Rh(111) (clean surface), surface Rh atom (bonded to 9 Rh, and to S of the adsorbate; 0.1 Å above the adsorbate-free surface's top heavy atom; one of 2 alike) beside reacted BuSH (split into C4H9S (on Rh) and H (on Rh)), at a coverage of 1.01/nm² by r2SCAN ΔSCF on r2SCAN+rVV10 geometries (remark: its lab check passed, but had no case like this; other products may be lower) => core-level Rh 3d5/2 binding energy (from the Fermi level, calibrated to one measured line) 307.03 eV, core-level Rh 3d5/2 binding-energy shift (relative to the substrate's own line) -0.19 eV, initial-state part of the Rh 3d5/2 shift (relative to the substrate's own line) -0.32 eV, final-state (screening) part of the Rh 3d5/2 shift (relative to the substrate's own line) 0.13 eV